We ran r²SCAN on MgZnO2 (Pmc21) with Nb replacing 6.25% of the Mg atoms, i.e. 1.3×10²¹ Nb atoms per cm³ (ordered alloy supercell, periodic charge-neutral doping, pristine r2SCAN lattice constants, SOC not included) (remark: not checked against measurements) and found that its mean energy of the lowest majority-spin Nb d level in the conduction band (above the valence band edge) is 3.16 eV, its bottom of the lowest majority-spin Nb d level in the conduction band (above the valence band edge) is 3.14 eV, its top of the lowest majority-spin Nb d level in the conduction band (above the valence band edge) is 3.17 eV, its filling of the lowest majority-spin Nb d level in the conduction band is 100 % and its share on Nb of the lowest majority-spin Nb d level in the conduction band is 79 %.